Simulation summary

Task: estimate the r2SCAN meta-GGA result for Cr2 Cu5 Ga3 (P21/m).
Answer: net magnetization 0.03 μB/atom

Q: What does r²SCAN+rVV10 give for V2AlAs3 (I4/mmm)?
A: The net magnetization is 0.00 μB/atom.

Q: What does r²SCANh give for As2 Ba3 Ga1 Li1 O5 Sc2 (I-4m2)?
A: The net magnetization is 0.00 μB/atom.

Q: What does DFT (PBEsol) give for In1 Ni3 (P63/mmc) (remark: the magnetic order is undecided)?
A: The net magnetization is 0.13 μB/atom.

Task: estimate the r2SCAN meta-GGA result for HfMo2O6 (R32).
Answer: net magnetization 0.00 μB/atom

Task: estimate the r2SCAN meta-GGA result for Cu2Be2O5 (P2221).
Answer: net magnetization 0.00 μB/atom

Q: What does r²SCAN+rVV10 give for Mn3 Mo1 Nb1 P5 (Pnma)?
A: The net magnetization is 0.00 μB/atom.

Task: estimate the r²SCAN+U result for Cs1 Ni1 O2 (Fd-3m).
Answer: net magnetization 0.00 μB/atom

Q: What does r2SCAN meta-GGA give for Ge3 Sn7 (C2/m)?
A: The net magnetization is 0.00 μB/atom.

Task: estimate the r²SCAN+rVV10 result for Ag1 As5 Si3 (C2/m).
Answer: net magnetization 0.00 μB/atom

Task: estimate the r²SCAN+rVV10 result for Ga1 Ge2 Sb1 (I-42d).
Answer: net magnetization 0.00 μB/atom

Q: What does r2SCAN meta-GGA give for AgInS2 (P63mc)?
A: The net magnetization is 0.00 μB/atom.